Computed values

We ran rev-vdW-DF2//r²SCAN+rVV10 on the etch step (*O)3SiF + HF(g) + H2O(g) → (*O)2SiF2 + *OH + H2O(g) (HF breaking the Si-O back bond, with H2O as the proton's relay) on low-cristobalite SiO2(101) with 4.9 NH2 per square nanometre (cell area 1.63 nm²) (remark: not checked against measurements; a better way to the gas may need less; the surface is metastable, as it has a lower form) and found that its desorption energy of the gas-phase product is 0.43 eV.